Simulation summary

1. TaAl₂Cu (space group P4/mmm, no. 123): DFT-PBEsol bulk modulus K 154 GPa
2. Sn₄S₂SeTe (space group Cm, no. 8): DFT (r2SCAN) bulk modulus K 27 GPa
3. Y₃RuAu₂ (space group P4/mmm, no. 123): DFT-PBEsol bulk modulus K 105 GPa
4. Sr₂AuSb (space group Fm3̄m, no. 225): DFT-PBEsol bulk modulus K 43 GPa
5. CaZn₃O₄ (space group R3̄m, no. 166): MACE-MPA-0+D3(BJ) (machine-learned potential) bulk modulus K 160 GPa
6. CaYIrRh₃ (space group R3m, no. 160): DFT-PBEsol bulk modulus K 169 GPa
7. Cd₃SnSeTe₃ (space group P4/mmm, no. 123): DFT-PBEsol bulk modulus K 55 GPa
8. TaRhNi₂ (space group P4/mmm, no. 123): DFT (r2SCAN) bulk modulus K 254 GPa
9. Ag2PbTe3 (space group Imm2): DFT (LDA) bulk modulus K 48 GPa
10. Ta₂W₂Ru (space group I4/mmm, no. 139): MACE-MPA-0 (machine-learned potential) bulk modulus K 295 GPa
11. LuCuCd (space group P63/mmc): HISS bulk modulus K 70 GPa
12. MgY₃C (space group Pm3̄m, no. 221): DFT-PBEsol bulk modulus K 69 GPa
13. BeHg₃S₄ (space group I4̄2m, no. 121): DFT-PBEsol bulk modulus K 68 GPa
14. TaTiSi (space group I4/mmm): DFT-PBEsol bulk modulus K 186 GPa
15. NbAl (space group P6̄m2, no. 187): DFT (r2SCAN) bulk modulus K 148 GPa
16. TiPd2O6 (space group P-31m): DFT-PBEsol bulk modulus K 224 GPa
17. TaCu3 (space group P63/mmc): PET-OMat-S (machine-learned potential) bulk modulus K 160 GPa
18. Zn5Tl2S8 (space group I-4m2): DFT-PBEsol bulk modulus K 55 GPa
19. Sr₂IrGa (space group R3m, no. 160): DFT-PBEsol bulk modulus K 28 GPa
20. CdHg₄SSe₄ (space group I4̄m2, no. 119): PET-OMAD-S (machine-learned potential) bulk modulus K 52 GPa
21. Nb₆C₃N₂ (space group C2/m, no. 12): PET-OMAD-S (machine-learned potential) bulk modulus K 249 GPa
22. Li₂SrI₄ (space group C2/m, no. 12): LC-ωPBE bulk modulus K 11 GPa
23. Ba₂HFCl₂ (space group P4̄m2, no. 115): optPBE-vdW bulk modulus K 40 GPa
24. Pd₅Pt (space group P4/mmm, no. 123): hybrid DFT (HSE06) bulk modulus K 191 GPa
25. Cu₂HgSiSe₂Te₂ (space group Fmm2, no. 42): PET-MAD-S 1.6 (machine-learned potential) bulk modulus K 57 GPa
26. Ga₂AlAs₂Sb₅ (space group R3m, no. 160): MACE-MPA-0 (machine-learned potential) bulk modulus K 38 GPa
27. zinc-blende CuBr: DFT-PBEsol bulk modulus K 55 GPa [measured: bulk modulus 38.7 GPa]
28. TiAuAl (space group P6₃/mmc, no. 194): DFT-PBEsol bulk modulus K 145 GPa
29. RbGaBr₂Cl (space group P1̄, no. 2): DFT-PBEsol bulk modulus K 8 GPa
30. Li₂CaSi (space group F4̄3m, no. 216): DFT-PBEsol bulk modulus K 37 GPa
31. BeCu₂GeSe₄ (space group I4̄2m, no. 121): PET-OMat-S (machine-learned potential) bulk modulus K 64 GPa
32. Ag₂SiS₃ (space group Cmc2₁, no. 36): MACE-MPA-0 (machine-learned potential) bulk modulus K 50 GPa